First-principles data

LiAg2Al in Fm-3m by LAK (remark: not checked against measurements) -> S$_{F}$, summed over both spins 35.0 Å⁻², v$_{F}$ (Fermi-surface average) 13.1 ×10⁵ m/s, DOS at E$_{F}$ 0.260 states/(eV atom)